Simulation summary

Within DFT-LDA, TiRhNi2 (I4/mmm) (at 4.5 GPa) is found to have a computed bandgap energy of 0.00 eV. tetragonal Ag5 Al1 (P4/mmm, No. 123) (P = 3 GPa) was studied in HSE06 hybrid DFT, where its computed bandgap energy equals 0.00 eV. Within DFT (PBEsol), tetragonal Ge1 Ni1 Y1 (P4/nmm, No. 129) is found to have a computed bandgap energy of 0.00 eV. Within evGW0@PBEsol, monoclinic magnesium dicarbide (C2/m, No. 12) is found to have a computed bandgap energy of 3.90 eV. half-Heusler ZrCoSb (F-43m) was studied in PBEsol+U, where its computed bandgap energy equals 1.09 eV. cubic ordered Zn$_{2}$Sn$_{0.5}$Ge$_{0.5}$O$_{4}$ (F-43m, No. 216) was studied in HSE06 hybrid DFT, where its computed bandgap energy equals 2.84 eV. Within HSE06 hybrid DFT, PbZn3S4 (P-43m) is found to have a computed bandgap energy of 1.53 eV. tetragonal ordered FrNaTe$_{0.75}$Se$_{0.25}$ (I4mm, No. 107) (uniaxial ε_[110] = +3%, ε$_{⊥}$ = 0) was studied in r²SCAN+D3(BJ), where its computed bandgap energy equals 2.14 eV. Within HSE06 hybrid DFT, monoclinic ordered AgScS$_{1.5}$Se$_{0.5}$ (C2, No. 5) ((001)-plane biaxial strain: -1%) is found to have a computed bandgap energy of 2.67 eV. HgZn7S6Te2 (P3m1) (+1% biaxial strain in the (0001) plane) was studied in TPSSh, where its computed bandgap energy equals 0.86 eV. Within r2SCAN meta-GGA, trigonal ordered Mg$_{0.25}$Hg$_{0.25}$Zn$_{0.5}$S (P3m1, No. 156) is found to have a computed bandgap energy of 1.43 eV. monoclinic Cd1 Cs1 Ga1 Hg1 Se4 (C2, No. 5) was studied in r2SCAN meta-GGA, where its computed bandgap energy equals 1.55 eV.